DFT results

We ran PBE0-D3(BJ) on the gas-phase reaction SiH3(NEtMe) → SiH2(NEtMe) + H and found that its Si-H distance to the leaving ligand in the reactant is 1.496 Å, its total Wiberg-Mayer bond order to the leaving ligand is 0.89, its relaxed force constant of the bond that breaks is 265 N/m, its Bader charge on the leaving ligand in the reactant is -0.69 e and its electronic dissociation energy to unrelaxed fragments is 370 kJ/mol. When the etch step *Al + *OH + HF(g) → *Al-F + H2O(g) (HF turning OH into H2O) on AlN(0001) with every outermost Al singly capped (OH:H$_{2}$O = 3:1) (in-plane supercell area: 1.00 nm2) is calculated with ωB97M-V//r2SCAN+rVV10 (remark: not checked against measurements; the polar slab has an unscreened field; the surface is metastable, as it has a lower form), the transition-state energy (relative to the separated reactants) is -0.13 eV and the reverse barrier (from the adsorbed products) is 0.57 eV.